DFT results

| Compound | Space group | Case | Theory | Remark | Result | lab value |
|---|---|---|---|---|---|---|
| PuIn3 | Pm-3m | - | DFT-r2SCAN | - | mean atomic volume 25 Å3/atom | - |
| Ti3SnSe3Te5 | P3m1 | - | DFT-HSE06 | - | calculated VBM–CBM gap 0.0 eV | - |
| Ca2Nb2Ni11Pd | I4/mmm | - | DFT-PBEsol | - | formation enthalpy -0.1 eV per atom | - |
| L12 TiPd3 | - | (111) in-plane biaxial strain of -2.4% | mBEEF | - | energy relative to the unstrained structure 23.70 meV per atom; average of the two in-plane principal stresses (tension taken as positive) -11.20 GPa | - |
| Re2Pt2Se5Te3 | P3m1 | - | DFT-HSE06 | doubtful | largest local magnetic moment (spin contribution) 2.328 μB | - |
| BaTlO3 | Pm-3m | - | DFT-r2SCAN | - | density 8.174 g/cm3; average nearest-neighbor distance 2.325 Å; a-axis length 4.294 Å; average of the 6 shortest interatomic distances from the Tl site 2.147 Å | - |
| Ti5NbCo6 | Immm | - | r2SCAN+rVV10 | - | mean atomic volume 13 Å3/atom | - |
| PbSi7C2 | Imm2 | - | DFT-HSE06 | - | formation enthalpy 0.4 eV per atom | - |
| MgZnSeTe | R3m | - | DFT-PBEsol | without LO-TO splitting | highest phonon wavenumber at q = 0 (without LO–TO splitting) 307 1/cm | - |
| RuIr3Co4 | C2/m | all spins aligned parallel | AM05 | - | mean atomic volume 12 Å3/atom | - |
| CsZn4P2As | P4/mmm | - | DFT-PBEsol | - | mean atomic volume 21 Å3/atom | - |
| Mg2Cu | Fm-3m | - | DFT-HSE06 | doubtful: it includes the strain energy of another functional's geometry | formation enthalpy 0.1 eV per atom | Mg2Cu (Fddd): formation enthalpy -28.8 kJ/mol (298 K) |
| Co5NiO8 | F-43m | - | DFT-r2SCAN | - | net magnetic moment μ 1.5 μ_B/atom | - |
| CaSiP2O8 | C2/c | -3.6% [001] uniaxial strain | DFT-PBEsol | - | mean atomic volume 11 Å3/atom | - |
| ordered CaBiO2I0.25Br0.75 | Cm | (010) in-plane biaxial strain of -1.5% | DFT-HSE06 | - | calculated VBM–CBM gap 4.1 eV | - |
| Sr5N2SeS | Cm | - | DFT-r2SCAN | - | formation enthalpy -1.4 eV per atom | - |
| Y12AlSn3 | P4/mmm | under +3.38% shear between [110] and [001] | TM | - | density of states within about 0.4 eV of the Fermi energy 1.310 states/eV per atom | - |
| chalcopyrite cadmium silicon diarsenide | I-42d | - | LAK | - | calculated direct gap E_g,dir 1.512 eV | band gap 1.55 eV (chalcopyrite, 298 K, direct) |
| InAg6Al | P4/mmm | - | DFT-r2SCAN | - | lowest ω_opt(Γ) (< 0 if imaginary) 69.22 1/cm | - |
| MgLi3 | Pm-3m | on the lattice of MgGa3 | DFT-PBEsol | doubtful | Fermi-surface average of v_F 7.593 10⁵ m/s | - |
| tripotassium hexafluoroaluminate | I4/m | - | evGW@r2SCAN | - | calculated VBM–CBM gap 11.9 eV | - |
| PrSCl | P4/nmm | - | DFT-r2SCAN | - | net magnetic moment μ 0.7 μ_B/atom | - |
| In2AsPO6 | R3m | - | DFT-HSE06 | - | formation enthalpy -1.6 eV per atom | - |
| C12H24N2Te2 | P-1 | - | vdW-DF-cx | doubtful: it includes the strain energy of another functional's geometry | formation enthalpy -0.1 eV per atom | - |
| KAg3ZrSe2S2 | Cmm2 | (001) in-plane biaxial strain of +3% | AM05 | - | directionally averaged hole effective mass (harmonic mean) 0.893 m_0 | - |
| V2SnS4Se2 | P3m1 | - | r2SCAN+rVV10 | - | calculated VBM–CBM gap 0.0 eV | - |
| PtRh3Al4 | Im-3m | - | MACE-MPA-0 (machine-learned potential) | - | mean atomic volume 14 Å3/atom | - |
| Cd3Mg3Se2Te4 | Cm | - | DFT-PBEsol | - | electron effective mass m* 0.12 m_0 | - |
| HfVSeTe3 | Pm | using the HfNbSeTe3 cell parameters | EV93 | - | calculated VBM–CBM gap 0.0 eV | - |
| MnPdNi4 | F-43m | tetrahedral spin order | DFT (LDA) | - | net magnetic moment μ 0.0 μ_B/atom | - |
| Al2SeSCl2 | Pm | +1.2% [010] uniaxial strain | r2SCAN+D3(BJ) | - | directionally averaged hole effective mass (harmonic mean) 1.488 m_0; median energy of optical transitions 8.075 eV; energy relative to the unstrained structure 0.782 meV per atom; uniaxial stress σ (positive in tension) 0.919 GPa | - |
| MgTi3Ir4 | R-3m | - | DFT-PBEsol | without LO-TO splitting | highest phonon wavenumber at q = 0 (without LO–TO splitting) 337 1/cm | - |